Computed values

crystal, space group, case, theory, remark, result
SnMoO4, I41md, "W substituting for Mo, 1 in 4", DFT-r2SCAN, not the ground state, lattice constant a 6.642 Å; lattice constant c 6.426 Å; mean distance from the doped site to its 6 nearest neighbours 1.988 Å; change in volume per atom 0.311 %
IrNiSe₄, C2/m, -, r²SCAN+D3(BJ), -, lattice constant a 11.79 Å; lattice constant b 3.628 Å; lattice constant c 6.264 Å
Cd5Zn3S3Se5, P3m1, "Te substituting for S (site 1 of 3), 1 in 9", DFT-r2SCAN, -, lattice constant a 4.138 Å; lattice constant c 27.57 Å; mean distance from the doped site to its 4 nearest neighbours 2.713 Å; change in volume per atom 1.474 %
Ir₃PtCu₄, C2/m, "Ag_Ir (next to 8 Cu, 2 Ir and 2 Pt), 8.33% Ag", DFT-r2SCAN, -, lattice constant a 7.426 Å; lattice constant b 7.515 Å; lattice constant c 5.293 Å; mean distance from the doped site to its 12 nearest neighbours 2.698 Å; change in volume per atom 0.631 %
Hf4TaSSe9, P1, -, r²SCAN+D3(BJ), -, lattice constant a 3.676 Å; lattice constant b 7.208 Å; lattice constant c 14.16 Å
Sr₄Zr₄O₁₁, P1, -, DFT-r2SCAN, -, lattice constant a 5.813 Å; lattice constant b 5.829 Å; lattice constant c 8.219 Å
MgZn₆Ga₂, Immm, -, DFT-r2SCAN, -, lattice constant a 3.052 Å; lattice constant b 7.443 Å; lattice constant c 12.82 Å; density 6.340 g/cm³; mean distance to the nearest neighbour 2.581 Å; shortest distance between two atoms 2.518 Å
Cd₂OS, I4̄2d, -, DFT-r2SCAN, -, lattice constant a 5.493 Å; lattice constant c 10.85 Å
Zn₄S₃Te, Cm, -, DFT-r2SCAN, -, lattice constant a 25.87 Å; lattice constant b 3.944 Å; lattice constant c 6.817 Å
Sc3BC3, -, "(110) film, about 12 Å thick (on the ordered crystal's own axes)", DFT-PBEsol, -, lattice constant a 4.667 Å; lattice constant b 7.688 Å; mean distance to the nearest neighbour 1.879 Å; height between the outermost atoms 9.492 Å
HfSTe, P2₁/m, -, r²SCAN+D3(BJ), -, lattice constant a 6.556 Å; lattice constant b 3.811 Å; lattice constant c 6.696 Å
CoAu₂In₂, P3m1, "Li_Au (11-fold site), 1 in 12", DFT-r2SCAN, -, lattice constant a 4.485 Å; lattice constant c 5.578 Å; mean distance from the doped site to its 11 nearest neighbours 2.847 Å
ErNi₄Cd, F4̄3m, "Pd_Ni, 1 in 16", DFT-PBEsol, -, lattice constant a 6.947 Å; mean distance from the doped site to its 6 nearest neighbours 2.524 Å; change in volume per atom 1.853 %
AgC4N3, Ima2, "Br substituting for Ag, 1 in 4", r²SCAN+rVV10, -, lattice constant a 7.729 Å; lattice constant c 6.546 Å; mean distance from the doped site to its 3 nearest neighbours 2.342 Å; change in volume per atom 2.257 %
TiP₂O₆F₂, P3̄, -, r²SCAN+D3(BJ), -, lattice constant a 5.072 Å
tricopper nitride, Pm3̄m, "Sn_Cu, 1 in 24", DFT-r2SCAN, -, lattice constant a 3.802 Å; mean distance from the doped site to its 2 nearest neighbours 2.680 Å; change in volume per atom 1.004 %
Ta₂TiPt₂Se₁₀, P1, -, r²SCAN+D3(BJ), -, lattice constant a 3.584 Å; lattice constant b 8.657 Å; lattice constant c 11.11 Å
Y₇Pt₂Se₂, Imm2, -, DFT-r2SCAN, -, lattice constant a 3.914 Å; lattice constant b 15.27 Å; lattice constant c 9.428 Å
Y₅RuIn₄, P4/mmm, -, DFT-r2SCAN, -, lattice constant a 3.553 Å; lattice constant c 19.84 Å
Rb₂NiAs₂, C2/c, "Au_Ni, 1 in 6", DFT-r2SCAN, -, lattice constant a 6.878 Å; lattice constant b 14.41 Å; lattice constant c 5.937 Å; mean distance from the doped site to its 4 nearest neighbours 2.600 Å; change in volume per atom 1.331 %
Ca₂CuSb, I4/mmm, -, DFT-r2SCAN, -, lattice constant a 5.261 Å; lattice constant c 7.398 Å; density 4.305 g/cm³; mean distance to the nearest neighbour 3.216 Å; mean distance from Ca to its 8 nearest neighbours 3.216 Å
InMnF₃, Ama2, -, DFT-PBEsol, not the ground state, lattice constant a 4.060 Å; lattice constant b 13.47 Å; lattice constant c 6.582 Å; density 4.184 g/cm³; mean distance to the nearest neighbour 2.056 Å; shortest distance between two atoms 1.955 Å
NbV₄Pt₅, P4/mmm, -, DFT-r2SCAN, -, lattice constant a 2.708 Å; lattice constant c 19.69 Å
Sr₆AgIn, Fmmm, -, DFT-r2SCAN, -, lattice constant a 8.126 Å; lattice constant b 8.131 Å; lattice constant c 21.14 Å; density 3.559 g/cm³; mean distance to the nearest neighbour 3.605 Å; mean distance from In to its 8 nearest neighbours 3.452 Å